1. lead mercury molybdenum oxide PbHgMoO5 [C2/c]: r2SCAN theoretical direct band gap 2.80 eV